Simulation summary

When an O atom (bonded to 2 In and 1 Ga; 3.79 Å from the defect) at an O vacancy holding two H (charge +2; as one H on metal and a hydroxyl; the missing O was bonded to 1 In and 3 Zn; nearest metals Zn at 1.9 Å, In at 1.9 Å, Zn at 2.0 Å, Zn at 3.1 Å and Zn at 3.2 Å) in amorphous InGaZnO4 of low density (4.75 g/cm³) is calculated with DFT-r2SCAN (remark: such values missed their lab check; a learned potential made the glass), the C_Q (e²qQ/h) of ¹⁷O is 5.85 MHz and the EFG tensor asymmetry is 0.12.